Simulation summary

1. methylated a-SiO$_{2}$ slab modeling SiOCH, bearing 2.8 Si-CH$_{3}$ groups and 1.4 OH groups per nm², reaction OH* + CF3C2H4SH → C3H4F3S* + H2O, 1.45 nm² cell, gas at 10 Pa: transition-state theory on ωB97M-V//r2SCAN+rVV10 (remark: r2SCAN+rVV10 missed its lab check on sticking probabilities; one patch of a glass that a learned potential made; the slab may have a lower form) Arrhenius activation energy of the reaction from the adsorbed state at 250 °C 1.76 eV, log10(k/s⁻¹) from the adsorbed state at 250 °C -5.3, log10(k$_{rev}$/s⁻¹) at 250 °C 2.1, log10 of the reaction probability per surface collision at 250 °C -16.5
2. amorphous Si$_{3}$N$_{4}$ with 4.3 NH$_{2}$ and 4.3 NH per 100 Å² of surface, reaction [C2H4S2]H* + MoO2Cl2 → [C2H4S2]MoO2Cl* + HCl at a full inhibitor layer of 1,2-ethanedithiol (bound by ethanedithiol + NH2* → C2H5S2* + NH3; 3.4 per nm²), less one molecule per cell,, 1.16 nm² cell, gas at 10 Pa: transition-state theory on ωB97M-V//r2SCAN+rVV10 (remark: not checked against measurements; its edge-sharing tetrahedra may be unusually reactive; one patch of a glass that a learned potential made; the reference layer relaxed to a lower form; the slab has a lower form; with estimated vibrations) Arrhenius activation energy of the reaction from the adsorbed state at 400 °C 1.22 eV, log10(k/s⁻¹) from the adsorbed state at 400 °C 5.2, log10(k$_{rev}$/s⁻¹) at 400 °C 10.1, log10 of the reaction probability per surface collision at 400 °C -6.6
3. bare Ru(0001) slab, reaction [C5H6O2]H* + Ti(NMe2)4 → [C5H6O2]Ti(NMe2)3* + HNMe2 (Ti(NMe2)4 = tetrakis(dimethylamido)titanium) at a full inhibitor layer of acetylacetone (enol) (bound by Hacac → C5H7O2* + ½ H2; 2.5 per nm²), 1.57 nm² cell, gas at 10 Pa: transition-state theory on optB88-vdW//r2SCAN+rVV10 (remark: not checked against measurements; with estimated vibrations) Arrhenius activation energy of the reaction from the adsorbed state at 250 °C 0.50 eV, log10(k/s⁻¹) from the adsorbed state at 250 °C 3.3, log10(k$_{rev}$/s⁻¹) at 250 °C 6.3, log10 of the reaction probability per surface collision at 250 °C -5.9